First-principles data

At the r2SCAN+rVV10 level, MgIn10Se10S6 (Pnnm, no. 58) shows an average volume per atom of 24.9 A^3/atom. According to DFT (r2SCAN), Y3IrC (Pnma, no. 62) has a magnetization M of 0.00 Bohr magnetons per atom.